Computed values

r2SCAN gives the TiVSi₄(0 0 1) surface [#12] (t_film = 21.2 Å) a surface energy γ of 1.4 J/m².
PBEsol predicts that the (001) surface of Zr6N2O [Pnnm] (9.7 Å film) has a surface energy γ of 2.3 J/m².
PBEsol gives the (11-20) surface of TiPd4Al3 [R-3m] (4.3 Å film) a surface energy γ of 1.5 J/m².
PBEsol gives the Zr₃Ru₂NiGa₃(101̄0) surface [#189] (t_film = 12.3 Å) a surface energy γ of 2.2 J/m².
PET-OMat-S (machine-learned potential) predicts that the LaIrZn(112̄0) surface [#187] (t_film = 8.6 Å) has a surface energy γ of 0.8 J/m².
WC gives the ScZrSi(1 0 0) surface [#129] (t_film = 4.0 Å) (remark: doubtful: it includes the strain energy of another functional's geometry) a surface energy γ of 1.7 J/m².
As measured, In (I4/mmm) has a mean surface energy of 0.674 J/m² (high temperature, near melting point). r2SCAN gives the In(0 0 1) surface [#213] (t_film = 4.0 Å) a surface energy γ of 0.4 J/m².
r2SCAN+D3(BJ) predicts that the Ag₄CuIn(1 1 0) surface [#123] (t_film = 8.4 Å) has a surface energy γ of 1.3 J/m².
LDA gives the (010) surface of FeCoNi3 [Cmcm] (17.3 Å film) (remark: doubtful: it includes the strain energy of another functional's geometry) a surface energy γ of 3.3 J/m².
HSE06 gives the Sr₂MgAu(1 1 0) surface [#123] (t_film = 8.1 Å) (remark: doubtful: it includes the strain energy of another functional's geometry) a surface energy γ of 0.5 J/m².
HSE03+SOC gives the Zr₂MoAu(1 1 0) surface [#123] (t_film = 9.6 Å) (remark: doubtful: it includes the strain energy of another functional's geometry) a surface energy γ of 1.9 J/m².
r2SCAN predicts that the zircon-type LuCrO₄(1 1 0) surface (t_film = 4.9 Å) has a surface energy γ of 0.9 J/m².
HSE06 gives the (100) surface of Pd5Se [C2/m] (15.4 Å film) (remark: doubtful: it includes the strain energy of another functional's geometry) a surface energy γ of 1.4 J/m².
SevenNet-l3i5 (machine-learned potential) gives the Y₄ScSe₄(1 1 0) surface [#87] (t_film = 18.5 Å) a surface energy γ of 0.5 J/m².
vdW-DF3-opt2 predicts that the Ta₃Al₂(1 0 1) surface [#127] (t_film = 10.8 Å) (remark: doubtful: it includes the strain energy of another functional's geometry) has a surface energy γ of 2.8 J/m².
vdW-DF2 predicts that the ZrTiZnGa(1 0 0) surface [#119] (t_film = 8.3 Å) (remark: doubtful: it includes the strain energy of another functional's geometry) has a surface energy γ of 1.2 J/m².
HSE06 gives the BaMgO₂(1 0 0) surface [#129] (t_film = 7.8 Å) a surface energy γ of 0.9 J/m².
HSE06 gives the V₈Co(1 1 0) surface [#139] (t_film = 12.3 Å) (remark: doubtful: it includes the strain energy of another functional's geometry) a surface energy γ of 3.0 J/m².
HISS gives the (010) surface of TiRu6Al5 [Cmmm] (6.3 Å film) (remark: doubtful: it includes the strain energy of another functional's geometry) a surface energy γ of 2.5 J/m².
r2SCAN gives the (010) surface of Zr2Ta2MoC5 [Imm2] (9.0 Å film) a surface energy γ of 1.5 J/m².
r2SCAN+rVV10 gives the orthorhombic SrNbO₃(1 0 0) surface (t_film = 11.3 Å) a surface energy γ of 1.6 J/m².
PET-OMAD-S (machine-learned potential) gives the Ga₄Se₃Te₃(0 1 0) surface [#8] (t_film = 8.1 Å) a surface energy γ of 0.3 J/m².
PBEsol gives the Mo₄C₃(112̄0) surface [#160] (t_film = 6.0 Å) a surface energy γ of 2.9 J/m².
BEEF-vdW predicts that the (001) surface of MgScGa [Pnma] (12.4 Å film) (remark: doubtful: it includes the strain energy of another functional's geometry) has a surface energy γ of 1.2 J/m².